Compound	Symmetry	System	Theory	Remark	Result
amorphous SiO2 of low density	-	one H2O molecule, at one cell's lowest site, centred 2.69 Å from the nearest atom of the undisturbed glass, closest contact H to O 2.11 Å, at rest	r²SCAN+rVV10	the glass is a bond-switching model	Bader charge of the molecule 0.00 e; longest bond length in the molecule 0.968 Å; largest displacement of an atom of the glass 0.19 Å; strain energy of the glass 0.09 eV
monoclinic HfO$_{2}$	P2$_{1}$/c, no. 14	Tc substitutional on Hf, M$_{tot}$ = 3 μ_B at q = 0, M$_{tot}$ = 2 μ_B at q = -1	HISS + one-dimensional multiphonon theory with HSE06 coupling	from an extrapolated curve; depends on where the coupling is taken; such values missed their lab check badly, and real capture can be far faster	direct multiphonon capture cross-section at 300 K (electron capture at charge 0) 4.7e-18 cm²
β-Si$_{3}$N$_{4}$	-	C substitutional on N, charge +1, on the N site with 3 Si at 1.73 Å, atom: C with 1 N at 1.73 Å and 3 Si at 1.90 Å, part of the defect	PBEsol ΔSCF on r²SCAN geometries	such values missed their lab check	core-level C 1s binding-energy shift (relative to C on Si's site at charge 0) -4.25 eV
4H-SiC	-	complex of interstitial F and interstitial F, ground-state structure at each charge state q	HSE	the pair may not be bound; not checked against measurements	transition level above valence band (0/-2) 2.01 eV; pressure coefficient of the transition level's height above the valence band (0/-2) 3 meV/GPa; pressure coefficient of the transition level's depth below the conduction band (0/-2) -1 meV/GPa
InGaZnO$_{4}$ quenched into the amorphous state at 3 K ps⁻¹	-	O atom (bonded to 1 In, 1 Ga and 1 Zn; 3.08 Å from the defect) at an O vacancy holding one H (charge -1; as H on metal; the missing O was bonded to 1 In, 1 Ga and 2 Zn; nearest metals Ga at 1.2 Å, Ga at 1.7 Å, Ga at 2.8 Å, Zn at 3.0 Å and In at 3.3 Å)	r²SCAN	not checked against measurements; a learned potential made the glass; it may ionize in a larger cell; metals trap two of the electrons, and in HSE06 such forms are almost never as stable as charge +1; without the cell's charged background, about 0.2 eV higher per unit of positive charge; with the core hole its sign may differ	initial-state O 1s binding-energy shift (relative to its element's mean in the defect-free film) -0.47 eV; initial-state O 1s binding-energy shift (relative to the same atom without the defect) -0.23 eV
gas-phase reaction Al(N(CH3)2)2(EtCp) → Al(N(CH3)2)(EtCp) + N(CH3)2	-	-	a collision-limit estimate on PBE0-D3(BJ) with Lindemann falloff	not checked against measurements	log10 of an upper bound on the rate constant in s⁻¹ (300 °C, in 100 Pa of N2) -9.8
clean TiN(100) surface	-	reaction MoO2Br2 → MoO2Br* + Br* at a full inhibitor layer of bis(dimethylamino)dimethylsilane (bound by SiMe2(NMe2)2 → SiC4H12N* + C2H6N*; 1.1 per nm²), less one molecule per cell,, supercell area of 1.78 nm²	rev-vdW-DF2//r²SCAN+rVV10	not checked against measurements; its electronic state is in doubt	transition-state energy (relative to the separated reactants) -3.66 eV; activation barrier (from the adsorbed state) 0.69 eV; shift of the transition-state energy by the inhibitor (inhibited less uninhibited surface, each at its best site) -0.18 eV; reaction energy (from the separated reactants to the adsorbed products) -3.79 eV
amorphous TiSi with one titanium atom removed	-	avg. over sites	r²SCAN	not checked against measurements; a learned potential made the glass; sites were chosen for an easy hop of the host's atom	formation energy (against bulk Ti) 2.31 eV